| Compound | Symmetry | Theory | Bulk modulus [GPa] |
|---|---|---|---|
| Nb4WMo2Bi | Pmmm | r2SCAN | 191 |
| CrS2 (chromium disulfide) | I-42d | r²SCAN+rVV10 | 22 |
| CoAl3O4F4 | Pmm2 | r²SCAN+U+rVV10 | 84 |
| Zr3O3N2 | Cmcm | r2SCAN | 184 |
| AlV6N7 | R-3m | r2SCAN | 341 |
| Mn3Ni24Sn5 | Pm-3m | r2SCAN | 181 |
| BeGeAs2 | I-42d | r²SCAN+rVV10 | 79 |
| CoAlO3 | R3c | r2SCAN | 265 |
| Pd3Tl | P6_3/mmc | r2SCAN | 146 |
| RuO(OH) | Pmn2_1 | r2SCAN | 193 |
| Ti2GaB2 | P-6m2 | r2SCAN | 169 |
| CuAu-type NaBi | - | r²SCAN+rVV10 | 34 |